Simulation summary

Task: estimate the HISS result for V_O–S complex near the a-SiO$_{2}$/a-InGaZnO$_{4}$ interface (in the amorphous InGaZnO$_{4}$, 0.8 Å away from interface 1) (remark: one site in one model; a metastable level in HSE06; the passivant doesn't stay bonded at the defect; includes a wider rearrangement of the stack; an unsure charge correction; its depth differs with its charge; the same calculation in HSE06 missed its lab check).
Answer: transition level above valence band of amorphous InGaZnO4 (+5/+4) 2.23 eV

Q: What does DFT-HSE06 give for N_O with added H near the a-Al$_{2}$O$_{3}$/a-InGaZnO$_{4}$ interface (in the amorphous InGaZnO$_{4}$, 0.6 Å away from interface 2) (remark: one site in one model; the passivant doesn't stay bonded at the defect; includes a wider rearrangement of the stack; an unsure charge correction; this method missed its lab check)?
A: The transition level above valence band of amorphous InGaZnO4 (+6/0) is 1.61 eV.